formula; symmetry; functional; result
cubic CaMn7O12; -; r2SCAN+U; "DOS-weighted average phonon frequency ω_av 342 cm-1; θ_D (from mean phonon frequency) 656 K; widest gap in the phonon density of states 0 cm-1; phonon zero-point energy E_ZP 63.6 meV atom⁻¹; isochoric specific heat capacity (298 K) 0.634 J g⁻¹ K⁻¹"
cubic Ba2CuTaO6; Fm-3m; r²SCAN; "Ba phonon band center 120 cm-1; Cu phonon band center 222 cm-1; Ta phonon band center 172 cm-1; O phonon band center 387 cm-1"
Mo2TeSeS2; P3m1; r2SCAN+rVV10; "Mo phonon band center 225 cm-1; Te phonon band center 147 cm-1; Se phonon band center 192 cm-1; S phonon band center 303 cm-1"
monoclinic PrEr3S6; P2_1/m; r²SCAN; "Pr phonon band center 113 cm-1; Er phonon band center 106 cm-1; S phonon band center 237 cm-1"